Computed values

Calculations on a two-dimensional (2D) nanosheet of WMgO₄ (space group #15) (1 monolayer) with OFR2 (remark: doubtful: it includes the strain energy of another functional's geometry) yield a formation energy of -2.39 eV/atom.

With GGA-PBEsol, we obtain for HfZn₂SiO₆ (space group #146) a formation energy of -2.47 eV/atom.

Calculations on IrMnCaO₄ (space group #10) with GGA-PBEsol yield a formation energy of -1.63 eV/atom.

Calculations on YbCr2Si2 (space group I4/mmm) with OFR2 (remark: doubtful: it includes the strain energy of another functional's geometry) yield a formation energy of -0.27 eV/atom.

With HSE, we obtain for BiInAu₂Sn (space group #156) (remark: doubtful: it includes the strain energy of another functional's geometry) a formation energy of -0.01 eV/atom.

With r²SCAN, we obtain for Ba2Ca2Cd2AsPBi2 (space group Cm) a formation energy of -1.02 eV/atom.

Calculations on Al₃Ca₂ (space group #43) with PET-MAD-S 1.6 (machine-learned potential) yield a formation energy of -0.28 eV/atom.

Calculations on a two-dimensional (2D) nanosheet of Ge₂Sb₄STe₇ (space group #6) (1 monolayer) with r²SCAN+rVV10 yield a formation energy of -0.05 eV/atom.